Simulation summary

double perovskite WCaSr2O6 in P2_1/c by PBE0 => enthalpy of formation -2.86 eV atom⁻¹
lead monoxide in Cmcm by HSE06+D3 => enthalpy of formation -1.00 eV atom⁻¹ [experiment: PbO (α, tetragonal, P4/nmm): formation enthalpy = -219 kJ/mol]
AlGa7Li5NaSb2Te12 in P1 by derived from HSE06, and from the study of doping limits (r2SCAN, against HSE06's band edges) => energy span from the hole-doping limit to the electron-doping limit 0.73 eV
Ni3Mg2P in R-3m, (0001) surface by RPBE => RPBE adsorption energy of H -0.58 eV